First-principles data

| compound | space group | functional | remark | highest phonon wavenumber at q = 0 (without LO–TO splitting) [cm-1] |
|---|---|---|---|---|
| Cd2O7Ta2 | Fd-3m, cubic | r2SCAN meta-GGA | without LO-TO splitting | 922 |